{"compound": "Ga2Mg2S5", "space_group": "P-3m1, no. 164", "system": "neutral hydrogen interstitial (H_i), vs. pure elements, 36 atoms/cell", "method": "HSE06+D3(BJ)", "remark": "doubtful: it includes the strain energy of another functional's geometry", "formation energy [eV]": 2.01}
{"compound": "AlB2PAs2", "space_group": "Imm2", "system": "(100) surface, 3.5 Å film", "method": "HLE17", "calculated smallest direct gap [eV]": 2.314}